{"compound": "SrMg2Ga4", "space_group": "#71", "method": "r2SCAN", "position of the reflectivity dip [nm]": 510, "R at the reflectance dip [%]": 49}